Computed values

Pa2Pb2O7 [Cmmm] / r²SCAN / mean net atomic charge of Pb from Bader analysis: 1.40 e / mean net atomic charge of Pa from Bader analysis: 2.96 e / mean net atomic charge of O from Bader analysis: -1.25 e
Sn4Mg [I4/mmm] / r²SCAN / mean net atomic charge of Mg from Bader analysis: 1.50 e / mean net atomic charge of Sn from Bader analysis: -0.37 e
PaFr2Cl6 [P-3m1] / r2SCAN+rVV10 / mean net atomic charge of Fr from Bader analysis: 0.89 e / mean net atomic charge of Pa from Bader analysis: 2.48 e / mean net atomic charge of Cl from Bader analysis: -0.71 e
Pd2Ba2SbAs [P-6m2] / r2SCAN+rVV10 / mean net atomic charge of Ba from Bader analysis: 1.32 e / mean net atomic charge of Pd from Bader analysis: -0.63 e / mean net atomic charge of Sb from Bader analysis: -0.48 e / mean net atomic charge of As from Bader analysis: -0.89 e
C8H8CuN2O6 [P21/c] / r2SCAN+rVV10 / mean net atomic charge of N from Bader analysis: -1.33 e / mean net atomic charge of H from Bader analysis: 0.26 e / mean net atomic charge of Cu from Bader analysis: 1.29 e / mean net atomic charge of C from Bader analysis: 0.83 e / mean net atomic charge of O from Bader analysis: -1.22 e
Ta3K2Cl9 [C2/m] / r2SCAN+rVV10 / mean net atomic charge of K from Bader analysis: 0.87 e / mean net atomic charge of Ta from Bader analysis: 1.43 e / mean net atomic charge of Cl from Bader analysis: -0.67 e
ZrIrPdGa [F-43m] / r²SCAN / mean net atomic charge of Zr from Bader analysis: 1.77 e / mean net atomic charge of Ir from Bader analysis: -1.49 e / mean net atomic charge of Pd from Bader analysis: -0.68 e / mean net atomic charge of Ga from Bader analysis: 0.40 e
La6SbAs2Se3 [C2/m] / r2SCAN+rVV10 / mean net atomic charge of La from Bader analysis: 1.60 e / mean net atomic charge of Sb from Bader analysis: -1.65 e / mean net atomic charge of As from Bader analysis: -1.80 e / mean net atomic charge of Se from Bader analysis: -1.45 e
Ga4IrCa [Pmma] / r²SCAN / mean net atomic charge of Ca from Bader analysis: 1.37 e / mean net atomic charge of Ir from Bader analysis: -1.52 e / mean net atomic charge of Ga from Bader analysis: 0.04 e
ZnK2SiTe4 [I-42m] / r2SCAN+rVV10 / mean net atomic charge of K from Bader analysis: 0.79 e / mean net atomic charge of Zn from Bader analysis: 0.61 e / mean net atomic charge of Si from Bader analysis: 0.86 e / mean net atomic charge of Te from Bader analysis: -0.76 e
Cu2BaSb4 [Fddd] / r2SCAN+rVV10 / mean net atomic charge of Ba from Bader analysis: 1.40 e / mean net atomic charge of Cu from Bader analysis: -0.06 e / mean net atomic charge of Sb from Bader analysis: -0.32 e
Sr6Te4O12Br4 [C2/m] / r²SCAN / mean net atomic charge of Sr from Bader analysis: 1.65 e / mean net atomic charge of Te from Bader analysis: 2.26 e / mean net atomic charge of Br from Bader analysis: -0.80 e / mean net atomic charge of O from Bader analysis: -1.31 e